{"compound": "Ba3Sr2Ta2Nb2O15", "space_group": "P3m1", "method": "vdW-DF", "remark": "doubtful: it includes the strain energy of another functional's geometry", "enthalpy of mixing ΔH_mix from the P-3m1 end members Ba5Ta2Nb2O15 and Sr5Ta2Nb2O15 [meV atom⁻¹]": 9.688}